- bare W(110) surface versus an amorphous Si₃N₄ surface with 4.3 NH₂ per nm² and 4.3 NH per nm², initial uptake of Mo(CO)6 after the inhibitor hexafluoroacetylacetone (enol) (100 Pa; a full layer wherever it stays), P_prec = 10 Pa: transition-state theory on rev-vdW-DF2//r2SCAN+rVV10 (no better than guessing on published processes) (remark: this method missed its lab check on sticking probabilities; first steps on ideal surfaces, not a film's selectivity; one patch of a glass that a learned potential made; the limits are for a further step that takes 1 s or no time; the slab has a lower form; this approach missed its lab check on selectivity; uptake on W(110) is rough) lower bound on the uptake rate on W(110) relative to that on Si₃N₄ at 250 °C, as log10 6.5, lower bound on the uptake rate on W(110) relative to that on Si₃N₄ at 350 °C, as log10 5.1, upper bound of log_10(r_W(110)/r_Si₃N₄), r = uptake rate, at 250 °C 8.1, upper bound of log_10(r_W(110)/r_Si₃N₄), r = uptake rate, at 350 °C 6.6